First-principles data

a-Si₃N₄ with 4.3 NH₂/nm² and 4.3 NH/nm², reaction N-H* + Ru(C6H6)(chd) → N-Ru(C6H6)(chd·H)* (Ru(C6H6)(chd) = (benzene)(1,3-cyclohexadiene)ruthenium) at a full inhibitor layer of acetic acid (bound by AcOH + NH2* → C2H3O2* + NH3; 4.3 per nm²), slab cell with a surface area of 1.16 nm² / r2SCAN+rVV10 (remark: a spectator ligand has slipped on or left its metal; one patch of a glass that a learned potential made; the slab has a lower form) / q_Bader of the reacting N atom at the transition state: -1.96 e / q_Bader of the reacting H atom at the transition state: 0.12 e / q_Bader of the reacting Ru atom at the transition state: 0.67 e / q_Bader of the reacting C atom at the transition state: -0.11 e